Calculated properties

Compound & Symmetry & System & Theory & Electron effective mass [m_e] & measured \\
\hline
bismuth selenide & Pnma, #62 & -3% isotropic strain within the (010) plane & PBE+D3(BJ) & 0.24 & unstrained Bi2Se3 (trigonal, R-3m): electron mass 0.15 m_e (density-of-states) \\